- Hf4MnRh3 (P4/mmm), +2.4% uniaxial strain along [110]: WC calculated band gap 0.00 eV
- CoFeNi2 (Pmm2, orthorhombic): vdW-DF-C09 (remark: doubtful: it includes the strain energy of another functional's geometry) ΔH_f -0.06 eV atom⁻¹
- Ru2W3 (R-3m, rhombohedral): DFT-LDA (remark: doubtful: it includes the strain energy of another functional's geometry) ΔH_f 0.27 eV atom⁻¹
- V5RhIn2 (P-4m2): r²SCAN electronic DOS in a window of about ±0.2 eV centered on the Fermi energy 0.625 states/eV per atom
- CoCu8Ti7 (Pmm2, orthorhombic): WC (remark: doubtful: it includes the strain energy of another functional's geometry) ΔH_f -0.11 eV atom⁻¹
- hcp Ru (P63/mmc), +1.6% biaxial strain in the (0001) plane, other dimensions held: GFN1-xTB (tight binding) (remark: without LO-TO splitting) highest-frequency Γ mode without LO–TO splitting 184 1/cm
- Ruddlesden-Popper Ca3O7Ti2, at 20 GPa: GGA-PBEsol mean atomic volume 10.6 A^3/atom
- BiNb2S6 (C2/m, monoclinic): GGA-PBEsol bulk elastic modulus 49 GPa